DFT results

| formula | space group | system | method | d_NN(Sc–Se) at q = +1 [Å] | Sc dopant offset from the lattice site at q = +1 [Å] | d_NN(Sc–Se) at q = 0 [Å] | Sc dopant offset from the lattice site at q = 0 [Å] |
|---|---|---|---|---|---|---|---|
| MgZn3Se4 | P-43m | Sc substituting for Mg (ScMg), alloy with an ordered atomic arrangement | r2SCAN | 2.59 | 0.01 | 2.63 | 0.01 |